First-principles data

Compound; Space group; Case; Functional; Remark; Result
Ta5W4Pt; P4/mmm; -; EAM (force field); -; volume 16.9 Å³/atom
AlB2; P6/mmm; rhodium substituting for aluminum, 1 in 18; r2SCAN; -; "lattice constant a 2.998 Å; lattice constant c 3.257 Å; mean distance from the doped site to its 12 nearest neighbours 2.409 Å; change in volume per atom -0.050 %"
KNaC2; Pnma; rubidium substituting for potassium, 1 in 8; PBEsol; -; substitution energy 0.12 eV
YGe2TaO8; I-4m2; -; PBEsol; -; static permittivity 14.6
La3Al2; P4/mbm; zirconium substituting for lanthanum (6-fold site), 1 in 18; r2SCAN; -; density of states within about 0.4 eV of the Fermi level 1.111 states/eV per atom
La2Pt4Al3Si; P-4m2; palladium substituting for platinum (site 1 of 3), 1 in 16; r2SCAN; -; density of states within about 0.4 eV of the Fermi level 0.555 states/eV per atom
BaPd2GeAs; I4/mmm; neutral Pd vacancy (5-fold site), 30-atom cell; r2SCAN; -; density of states within about 0.4 eV of the Fermi level 0.404 states/eV per atom
Nb2GaC MAX phase; P63/mmc; (11-20) surface, 7.8 Å film; HSE06; doubtful: it includes the strain energy of another functional's geometry; surface energy 2.69 J/m2